crystal & symmetry & case & method & remark & result \\
\hline
α-cristobalite SiO2(101) with 4.9 single silanols per nm² & - & reaction O-W(NtBu)2(NMe2)* + NH3 → O-W(NtBu)2(NH2)* + HNMe2 (co-reactant's ligand exchange; following O-H* + W(NtBu)2(NMe2)2 → O-W(NtBu)2(NMe2)* + HNMe2; the grafted W is bonded to one O of the surface), 1.63 nm² cell & r²SCAN+rVV10 & - & change in the cell's outward dipole (after the step, with any gaseous product gone, from the surface before the step) 0.13 e Å \\
non-crystalline In$_2$O$_3$ & - & O atom (neighbours In at 2.01 Å (which has 6 O), In at 2.05 Å (6 O), In at 2.11 Å (6 O)), defect-free, quenched sample 7, 1 eV broadening, energy scale calibrated to ZnO's measured peak & LAK with a full core hole on r²SCAN geometries & such values missed their lab check; a learned potential made the glass & onset of the O K-edge absorption (where the cross-section reaches 0.25 Mb) 531.34 eV; centroid of the O K-edge absorption (over 528 to 548 eV) 538.34 eV; peak energy of the O K-edge absorption (1st of 2 peaks) 533.9 eV; peak energy of the O K-edge absorption (2nd of 2 peaks) 539.4 eV \\
amorphous ternary oxide containing indium and zinc in a mole ratio of 1 to 3 & - & Zn atom (bonded to 4 O and 1 H; to 4 O without the defect; 1.74 Å from the defect) at an O vacancy with one H 2.2 Å away (charge -1; as H on metal; the missing O was bonded to 1 In and 3 Zn; the metals nearest to the vacant site are Zn at 1.6 Å, In at 1.9 Å, Zn at 2.1 Å, Zn at 2.2 Å and Zn at 3.2 Å) & r2SCAN meta-GGA & not checked against measurements; a learned potential made the glass; the structure isn't a minimum in HSE06; it may ionize in a larger cell; metals trap two of the electrons, and in HSE06 such forms are almost never as stable as charge +1; without the cell's charged background, about 0.2 eV higher per unit of positive charge; with the core hole its sign may differ & initial-state Zn 1s binding-energy shift (relative to its element's mean in the defect-free film) 0.29 eV; initial-state Zn 1s binding-energy shift (relative to the same atom without the defect) -0.30 eV \\
aqueous cleavage of the Si-O bond of Si-OH at a corner of the cage Si4O6, whose other corners bear H (a cluster model of SiO2) by F⁻ & - & 3 further explicit waters, etchant at 1 mol/L, associative path & LC-ωPBE-D3(BJ)/SMD//B3LYP-D4 & this method missed its lab check & Gibbs energy of the intermediate relative to the separated reactants (adduct, 25 °C) 5.9 kJ/mol; Gibbs energy of the second transition state relative to the separated reactants (Si-O breaks and H transfer, 25 °C) 116.3 kJ/mol; Gibbs energy of the product complex relative to the separated reactants (25 °C) 111.6 kJ/mol \\
gaseous InH2(NMe2) & - & name: (dimethylamido)dihydridoindium & G0W0@ωB97X-D3(BJ)//ωB97X-D3(BJ) & - & binding energy of occupied level 1 (counted from the highest, with levels of like energy grouped) 8.1 eV \\
aluminium phosphide (AlP) & F$\bar{4}$3m & decohesion between adjacent (111) planes, cut between atomic planes 2.37 Å apart, with Al outermost on one side and P on the other & HSE06 on r²SCAN geometries & not checked against measurements; may depend on the slab's thickness & relaxed work of separation (both faces together, in the 1×1 cell) 3.73 J/m² \\
theta-aluminum oxide & - & hafnium-vacancy pair ($\mathrm{Hf_{Al}}$–$\mathrm{Vac_{Al}}$), charge 0, spin 1, on the Al site with 4 O at a mean 1.77 Å and the Al site with 4 O at a mean 1.77 Å, about Cs symmetry, nucleus: Al with 4 O at 1.75 to 1.79 Å, 3.17 Å from the atom with the most spin, mean of 2 alike & HSE06 hybrid DFT & the ground state is unsure; the isotropic part lacks core polarization & principal ²⁷Al hyperfine value (smallest in size) -1.26 MHz; principal ²⁷Al hyperfine value (middle in size) -1.87 MHz; principal ²⁷Al hyperfine value (largest in size) -2.15 MHz \\
(001)-oriented polar orthorhombic Hf$_{0.5}$Zr$_{0.5}$O$_2$ (space group Pca2_1) between short-circuited nitrogen-terminated ZrN(111) electrodes & - & 8 cation planes thick, ordered alloy, rock-salt ZrN strained to fit the film, abrupt single-domain model, polarization counted from cubic fluorite, planes counted from the interface that the polarization points away from & r²SCAN+rVV10 & not checked against measurements; the electrode is strained by up to 6.7%; an electrode reconstructed & mean cation Bader charge in cation plane 7 2.64 e; mean cation Bader charge in cation plane 8 2.54 e \\
ZrO$_2$($\bar{1}$11) (monoclinic, fluorinated surface, 18.0 F/nm²) & - & reaction Zr* + 4 F* + 3 CH3OH(g) → Zr vacancy + ZrF(OCH3)3(g) + 3 HF(g) at a top Zr atom (originally bonded to 6 F; already out on the surface, 6.4 Å from its lattice site), in a rebuilt form of the surface, 1.33 nm² cell & rev-vdW-DF2//r²SCAN+rVV10 & r2SCAN+rVV10 missed its lab check on which materials etch; the surface has many rebuilt forms, and lower ones may exist; the surface is metastable, as it has a lower form & overall reaction energy per atom removed 3.27 eV \\
reaction AlH(CH3)2* → Al(CH3)2* + H* on Al-terminated γ-TiAl(110) precovered with 17.5 F per nm² & - & 1.37 nm² cell & harmonic transition-state theory on optB88-vdW//rev-vdW-DF2 & the same calculation in rev-vdW-DF2 missed its lab check on clean surfaces' barriers; the surface itself rearranges; an adsorbed state may be short-lived; it may split as it lands; the layer has a lower arrangement that the search missed; the barrier may be too high, as the path starts above the reactants' lowest state; the layer rearranges into a higher form than its reference, and a lower one may exist; the search may have missed a lower arrangement of the layer; may include a further rebuilding of the surface & log10 of the forward rate constant in s⁻¹ (200 °C) 1.3; log10 of the forward rate constant in s⁻¹ (300 °C) 3.3; log10 of the forward rate constant in s⁻¹ (400 °C) 4.7 \\
monoclinic hafnia & - & tin-oxygen pair ($\mathrm{Sn_{Hf}}$–$\mathrm{O_{i}}$), charge -1, spin 1/2, about C1 symmetry, nucleus: Hf with 7 O at 2.04 to 2.25 Å, 3.19 Å from the atom with the most spin & PBEsol on HSE06 geometries & this charge is never the stable one; the isotropic part lacks core polarization & isotropic ¹⁷⁷Hf hyperfine coupling a -9.49 MHz; axial ¹⁷⁷Hf hyperfine coupling b (A∥ = a + 2b) -0.32 MHz \\
aqueous cleavage of the Si-H bond of SiH2(NH2)-H (a cluster model of hydrogen-rich nitride or polysilazane) by HF & - & 3 further explicit waters, etchant at 1 mol/L, associative path & r²SCAN-D4/SMD//B3LYP-D4 & this method missed its lab check; the change with temperature is unreliable; probably overstates the barrier, as another protonated group would leave first & log10 of the Eyring rate per bond in s⁻¹ (80 °C, 1 mol/L of etchant) 0.7 \\
hydroxylated hexagonal-phase La$_2$O$_3$ (0001) (OH coverage = 10.0 nm⁻²) & - & reaction O-H* + O-AlMe(OiPr)* → (O)2Al(OiPr)* + CH4 (later ligand exchange; following O-H* + AlMe2(OiPr) → O-AlMe(OiPr)* + CH4; the grafted Al is bonded to one O and one OH of the surface), 1.20 nm² cell & ωB97M-V//r²SCAN+rVV10 & r2SCAN+rVV10 missed its lab check on barriers; may be largely strain & activation barrier 1.73 eV; reverse barrier (from the adsorbed products) 1.78 eV \\
GaAs (110) surface, otherwise clean & - & reaction Ga(C2H5)2* → GaC2H5* + H* + C2H4(g) (β-hydride elimination; the group's β H atom goes to a surface Ga atom that is three or more bonds from its site) at two bonded surface atoms (Ga-H and As-Ga(C2H5)2), 1.35 nm² cell & r²SCAN+rVV10 & - & Bader charge of the reacting H atom at the transition state -0.34 e \\
BiSbTe$_3$ & P2/m & cobalt dopant on an antimony site ($\mathrm{Co_{Sb}}$), an ordered alloy & r²SCAN+rVV10 & this charge state isn't settled & distance from the Co atom to its nearest neighbour, Te (charge 0) 2.63 Å; displacement of the Co atom from the lattice site (charge 0) 0.29 Å; distance from the Co atom to its nearest neighbour, Te (charge -1) 2.72 Å; displacement of the Co atom from the lattice site (charge -1) 0.08 Å \\
inward B diffusion step at the CoAl(110) surface terminated by Al and Co & - & 1.5 B atoms/nm², from its most stable site up to 2.15 Å deep to that 2.15 to 4.3 Å deep & BEEF-vdW on rescaled rev-vdW-DF2 geometries & not checked against measurements; run without spin, though it may be magnetic; a host atom moved far off its site; not the effective barrier, as the route passes a lower minimum that would trap the atom & energy of the saddle point relative to the starting site (without zero-point energy) 2.45 eV \\
the first intermediate in the aqueous cleavage of the Si-As bond of SiH2(OH)-AsH2 (a cluster model of arsenic-doped silicon) by NH2O⁻ & - & 3 further explicit waters, etchant at 1 mol/L, associative path; at this point: adduct & ωB97M-V/SMD//B3LYP-D4 & - & Si-As Wiberg bond order (bond to the leaving group) 0.88; intrinsic atomic orbital charge on the central Si 1.00 e; intrinsic atomic orbital charge on the leaving As -0.19 e \\
Pd solute at a Σ7 (111) twist boundary in fcc Cu & - & one solute atom per 1.16 nm² & DFT (PBEsol) & only its sign in r2SCAN was checked against measurements & Rice-Wang change in the work of separation per solute atom (negative if embrittling) (solute at its most stable site on either fracture surface) -0.15 eV \\
the second transition state in the aqueous cleavage of the Si-C bond of Si(OH)3-CH3 (a cluster model of a low-k organosilicate) by F⁻ & - & 6 further explicit waters, etchant at 1 mol/L, associative path; at this point: Si-C breaks and H transfer & ωB97M-V/SMD//B3LYP-D4 & - & Si-C Wiberg bond order (bond to the leaving group) 0.24; intrinsic atomic orbital charge on the central Si 1.91 e; intrinsic atomic orbital charge on the leaving C -0.98 e \\
amorphous In-Ga-Zn-O (In:Ga:Zn = 2:3:1) & - & O atom (neighbours Ga at 1.97 Å (which has 5 O), Ga at 2.02 Å (5 O), In at 2.29 Å (6 O), In at 2.31 Å (6 O)), defect-free, quenched sample 2, rearranged to a lower form, 1 eV broadening, energy scale calibrated to ZnO's measured peak & LAK with a full core hole on r²SCAN geometries & not checked against measurements; a learned potential made the glass & peak cross-section of the O K-edge absorption (1st of 3 peaks) 1.55 Mb; peak cross-section of the O K-edge absorption (2nd of 3 peaks) 0.73 Mb; peak cross-section of the O K-edge absorption (3rd of 3 peaks) 0.53 Mb \\
bare Ag(111) & - & ordered monolayer of the phosphonic acid C12H11O3P (R-PO(OH)2 → RPO3H* + ½ H2, R = biphenyl-4-yl), 3.97 molecules per nm², 2 per cell & rev-vdW-DF2 & this kind of calculation missed its lab check; such tilts were far too large & mean tilt of the tails from the surface normal 35 degrees \\
an extra Au atom in amorphous Pd80Si20 & - & relaxed from the largest voids, mean over sites & PBEsol on r²SCAN geometries & not checked against measurements; a learned potential made the glass; other atoms move most in some hops & solution energy at the easiest hop's saddle (against bulk Au) 1.54 eV \\
clean anatase TiO$_2$(101) & - & surface Ti atom (bonded to 5 O, and to Cl of the adsorbate; 0.6 Å below the adsorbate-free surface's top heavy atom) beside reacted SiCl4 (split into Cl3Si (on O and Ti) and Cl (on Ti)), coverage 0.86 per nm² & PBEsol ΔSCF on r²SCAN+rVV10 geometries & its lab check passed, but had no case like this; its calibration, in a metal, may not carry over; other products may be lower; less sure for a transition metal in a compound & core-level Ti 2p3/2 binding energy (from the vacuum level of the adsorbate-free surface, calibrated to one measured line) 463.12 eV \\
the sublimation CdI2(s) → CdI2(g) & - & layered structure, space group P3m1, 10 formula units per primitive cell & PBE0-D4//rev-vdW-DF2 & the same calculation in rev-vdW-DF2 missed its lab check on differences between like compounds & static sublimation energy (no vibrations) 161.4 kJ/mol; sublimation enthalpy at 298 K (estimated as the static energy minus 2RT) 156.5 kJ/mol; D4 dispersion part of the static sublimation energy 88.1 kJ/mol \\